First-principles data

## Cr1 F6 K1 Li2 (P4mm, tetragonal)
r2SCAN+U results
calculated least direct gap: 3.15 eV

## NaYb3TaO6 (R-3c), no spin
r2SCANh results
calculated least direct gap: 1.34 eV
density: 9.59 g/cm³